{"formula": "α-cristobalite SiO2(101) with a single-silanol density of 4.9 nm⁻²", "case": "band of the bend of OH bonded to Si (mixed with the motion of the slab's own bonds; the lower in wavenumber of 2 such; one mode per cell) at the reacting site after the step O-HfCl3* + N2H4 → O-HfCl2(NHNH2)* + HCl (earlier: HfCl4 binds at O-H and loses Cl as HCl), slab model with a cell area of 1.6 nm²", "xc": "rev-vdW-DF2", "remark": "not checked against measurements; the product may have lower forms; less sure, as it couples to atoms that were held", "infrared intensity (per cell, field normal to the surface) [km/mol]": 100}